Computed values

Q: What does r2SCAN meta-GGA give for a neutral native oxygen interstitial (Oᵢ) in Ba₂CoO₄ (Pnma) (28 atoms per supercell) (remark: not the ground state)?
A: The net spin magnetic moment per cell is 18 μB and the largest local magnetic moment (spin contribution) is 2.912 μB.

Task: estimate the DFT-LDA result for a chlorine atom occupying an oxygen lattice site (Cl(O)) (site 2 of 4) in HfZrTi₂O₈ (Cmm2) (1-in-16 replacement).
Answer: net spin magnetic moment per cell 0.930 μB and largest local magnetic moment (spin contribution) 0.256 μB